rev-vdW-DF2 gives a neutral C interstitial defect in CrSiTe3 (chromium silicon tritelluride) [R-3] (30-atom cell, from the pure elements) a formation energy of 2.55 eV.

PBE+D3(BJ) gives a neutral Zr vacancy (site 2 of 3) in ordered ZrS1.5Se0.5 [P-3m1] (36-atom cell, from the pure elements) a formation energy of 7.08 eV.

PBE+D3(BJ) predicts that a neutral Li interstitial defect in ordered In0.125Ga0.875Se [P3m1] (48-atom cell, from the pure elements) (remark: doubtful) has a formation energy of -0.37 eV.

DFT-PBEsol gives a neutral Pb vacancy (next to 10 Pb and 2 Sb) in Pb5Sb [R32] (24-atom cell, Pb-rich) a formation energy of 0.45 eV.